formula, system, theory, remark, "segregation energy from its most stable form, which pushes one Co off its site into an interstice, in bulk CoSi2 (negative if bound) (most stable site) [eV]"
interstitial C at the Si-terminated CoSi2(111) ∥ N-terminated WC-prototype TaN(0001) coincidence interface, "one solute atom per 0.86 nm², matched at 7:12 surface cells, rotated by 10.9°, TaN strained by -2.2% and -2.2%", RPBE, "not checked against measurements; an idealized interface, with no sites tried inside the TaN; it's nearly two separate defects in one place; a lower structure may exist; the clean interface may be only metastable", -2.46